DFT results

[r²SCAN] rutile germanium oxide, Si-vacancy pair (Si_Ge–V_Ge), in the lowest form on its migration path (remark: a rival form or path lies close; not checked against measurements): lowest principal value of the elastic dipole (positive if it expands the crystal) (charge -4, Fermi level at the valence band top) = 3.1 eV, middle principal value of the elastic dipole (positive if it expands the crystal) (charge -4, Fermi level at the valence band top) = 7.9 eV, highest principal value of the elastic dipole (positive if it expands the crystal) (charge -4, Fermi level at the valence band top) = 12.5 eV
[ωB97M-V//ωB97X-D3(BJ)] the gas-phase dissociation TiOI2⁻ → TiI2 + O⁻ (remark: not checked against measurements; unsure, as CCSD(T) disagrees): dissociation energy at 0 K = 7.70 eV
[r2SCAN+rVV10] pristine TiO2-terminated (001) facet of SrTiO3 in its tetragonal phase, etch step CH3Cl(g) → CH3 (on 1 O) + Cl (on 1 Ti) (CH3Cl breaking its C-Cl bond), 1.21 nm² cell (remark: not checked against measurements): activation barrier (from the adsorbed state) = 1.31 eV, transition-state energy (relative to the separated reactants) = 0.65 eV, reverse barrier = 2.13 eV
[HSE06] substitutional nitrogen impurity (N_O) in amorphous In-Ga-Zn-O of composition In:Ga:Zn = 3:1:1, at an O site originally bonded to In at 2.10 Å, In at 2.18 Å, In at 2.23 Å, In at 2.40 Å (remark: a learned potential made the glass; not checked against measurements, and a related check on crystals missed; a single hole may be bound too weakly; one site in one model): effective correlation energy U = 0.16 eV
[PBE0-D3(BJ)//ωB97X-D3(BJ)] gas-phase dissociative ionization e⁻ + GaMe2Et → GaMeEt + CH3⁺ + 2 e⁻ (remark: not checked against measurements): thermochemical threshold energy at 0 K = 13.10 eV
[r2SCAN molecular dynamics] carborundum (SiC) (space group F-43m), carbon recoil atom, bonded to 4 Si, 184-atom cell at 0 K, kicked along [0.17 -1 0.01], 48° from pointing at a bonded neighbour, on a line that passes 0.7 Å from the C atom 4.3 Å ahead, one trajectory after a recoil of 20.6 eV: distance of the struck atom from its site (at 269.95 fs) = 3.34 Å
[r2SCAN+rVV10] amorphous WO3 with 4.1 OH per nm² (a model of tungsten's native oxide), reaction [C2H3O2]* + Ru(tmm)(CO)3 → [C2H3O2]Ru(tmm)(CO)2* + CO (Ru(tmm)(CO)3 = tricarbonyl(trimethylenemethane)ruthenium) at a full inhibitor layer of acetic acid (bound by AcOH + OH* → C2H3O2* + H2O; 3.4 per nm²), less one molecule per cell,, 1.46 nm² cell (remark: an unconfirmed saddle; one patch of a glass that a learned potential made): Bader charge of the reacting O atom at the transition state = -1.19 e, Bader charge of the reacting Ru atom at the transition state = 0.89 e, Bader charge of the reacting C atom at the transition state = 1.16 e
[r2SCAN+rVV10] OH-terminated amorphous SiO2 (4.1 OH nm⁻²), reaction O-H* + CoCp2 → O-Co(C5H5)* + CpH (CoCp2 = bis(cyclopentadienyl)cobalt) at a full inhibitor layer of acetic acid (bound by AcOH + OH* → C2H3O2* + H2O; 3.4 per nm²), 1.45 nm² cell (remark: not checked against measurements; one patch of a glass that a learned potential made; the slab has a lower form): reaction energy (from the separated reactants to the adsorbed products) = 0.62 eV, reaction energy (from the separated reactants to the separated products) = 0.97 eV
[PBE0-D3(BJ)//ωB97X-D3(BJ)] the gas-phase silylation SiHCl3 + SiH4 → SiH3SiCl3 + H2 (remark: not checked against measurements): activation enthalpy at 298 K (from separated reactants, singlet path) = 259.9 kJ/mol
[r2SCAN+rVV10] wurtzite-structure AlN containing 25 at.% magnesium and 25 at.% titanium relative to total cations, stress-free, one quasi-random Al24Mg12Ti12N48 cell: volume per cation site = 22.64 Å³, c/a ratio = 1.551, mean internal parameter u = 0.3900
[r²SCAN] wurtzite Al0.83Sc0.17N containing 8.33 at.% lutetium relative to total cations, stress-free, one quasi-random Al36Sc8Lu4N48 cell, single domain (remark: not checked against measurements): piezoelectric constant e33 = 2.10 C/m², piezoelectric constant e31 = -0.69 C/m², piezoelectric constant e15 = -0.27 C/m², piezoelectric constant e31,f of a clamped film = -1.74 C/m²
[ωB97M(2)//PBE0-D3(BJ)] gas-phase reaction SiMe4 → SiMe3 + Me: bond dissociation enthalpy at 298 K = 393.4 kJ/mol
[RPBE//rev-vdW-DF2] MoCl5* + SiI3* → MoCl4* + SiClI3* on Mo3Si(110) (Si termination): activation barrier from the separately adsorbed reactants = 1.05 eV
[PBEsol (partly with r2SCAN force constants) + T-matrix and Boltzmann transport] ZnInGaO4 (space group R3m), interstitial Mg, ordered model, charge +2, no free-carrier scattering, 1e20 defects/cm³, averaged over directions (remark: the same calculation in r2SCAN missed its lab check on dopants that give free carriers; the defect's scattering is probably a little low; the real, disordered material conducts heat much less well): lattice thermal conductivity at 300 K (with only the defect's force-constant change, as if it had no mass) = 18.5 W/(m K)
[r2SCAN on r2SCAN+rVV10 geometries] hydroxylated α-Al2O3(0001), with 15.3 bridging OH per nm², F atom (in a molecule with no bond to the surface; bonded to C; one of 6 alike) of intact adsorbed hexafluoroacetylacetone (enol), coverage 0.73 per nm² (remark: at best metastable, as a reacted form is lower; less sure, as electrons probably drifted into a level that the hole pulls down): Bader charge of F (with the core hole, counting its charge) = 0.08 e, adsorbate's gain of Bader electrons with the core hole (which overstates the charge transfer) = 0.11
[r2SCAN-D4//PBE0-D3(BJ)] gas-phase reaction ZnEt2 + HF → ZnEtF + C2H6 (remark: not checked against measurements): reaction enthalpy at 298 K = -122.4 kJ/mol
[ωB97M-V/SMD//B3LYP-D4 with no outer waters] aqueous conversion of [Mg(NH3)(OH)(H2O)4]⁺ (octahedral, singlet) to [Mg(NH3)(OH)(H2O)2]⁺ (tetrahedral, singlet), balanced by liquid water (remark: not checked against measurements): standard Gibbs energy change at 25 °C = 18.5 kJ/mol
[HSE06] Ti3Rh2In3 (space group P-62m), r2SCAN structure: ballistic conductance per area (across the (0001) plane) = 0.296 ×10¹⁵ S/m², ballistic conductance per area (across the (10-10) plane) = 0.142 ×10¹⁵ S/m², ballistic conductance per area (across the (11-20) plane) = 0.139 ×10¹⁵ S/m², ballistic conductance per area (across the (10-11) plane) = 0.276 ×10¹⁵ S/m²
[optB88-vdW//rev-vdW-DF2] MoI4 on Si-terminated tetragonal MoSi2(112) (remark: the same calculation in rev-vdW-DF2 missed its lab check on binding energies; some starts fell apart, so it may be short-lived): harmonic free energy of adsorption at 10 Pa (200 °C) = -1.92 eV, harmonic free energy of adsorption at 10 Pa (300 °C) = -1.63 eV, harmonic free energy of adsorption at 10 Pa (400 °C) = -1.34 eV
[LAK] Mo vacancy in a stack of amorphous Al2O3 between Mo(110) electrodes with 6.2 more O per nm², in the electrode's outer plane at interface 1, at a site bonded to 6 Mo + 3 O, 8.9×10¹³ per cm² (remark: one site in one model; only its sign was checked against measurements): shift of the electron barrier (positive if the effective work function rises) = 0.22 eV
[RPBE//rev-vdW-DF2] (CH3)3CNH2 adsorbed on the Si-terminated Mo5Si3(110) surface (remark: the same calculation in rev-vdW-DF2 missed its lab check): adsorption energy (negative if bound) = -0.05 eV, formation energy (against CH4(g), NH3(g) and H2(g)) = 3.27 eV
[B2GP-PLYP-D3(BJ)//ωB97X-D3(BJ)] the gas-phase dissociative ionization e⁻ + TeCl(OiPr) → Te(OiPr) + Cl⁺ + 2 e⁻ (remark: not checked against measurements): thermochemical threshold energy at 0 K = 15.55 eV
[r²SCAN] a-In-Ga-O (cation ratio In:Ga = 1:1), In atom (bonded to 5 O; 2.61 Å from the defect) at interstitial H (charge -1; as a hydroxyl; nearest metals Ga at 2.4 Å, In at 2.6 Å, Ga at 2.9 Å, Ga at 3.0 Å and Ga at 3.1 Å) (remark: not checked against measurements; a learned potential made the glass; metals trap two of the electrons, and in HSE06 such forms are almost never as stable as charge +1; includes a lasting rearrangement of the glass; without the cell's charged background, about 0.2 eV higher per unit of positive charge; with the core hole its sign may differ): initial-state In 1s binding-energy shift (relative to its element's mean in the defect-free film) = 0.24 eV, initial-state In 1s binding-energy shift (relative to the same atom without the defect) = -0.09 eV
[HSE06 at r2SCAN's lattice] zinc monoxide (ZnO), interstitial H atom (H_i), charge +1, C3v symmetry, local vibrational mode: the highest of 3, mainly a stretch of O-H: harmonic wavenumber = 3844 cm-1